Within LDA, a nanosheet of WMoSe₄ is found to have an electron affinity of 3.91 eV.

A nanosheet of BiVTe₃ (cell parameters taken from BiSbTe₃) was studied in PBE (remark: doubtful), where its electron affinity equals 4.44 eV.

Within PW91, a nanosheet of AuHO₂ (remark: doubtful) is found to have an electron affinity of 5.37 eV.

A nanosheet of MnTiCl₆ (+2.4% in-plane biaxial strain) was studied in r²SCAN, where its electron affinity equals 5.77 eV.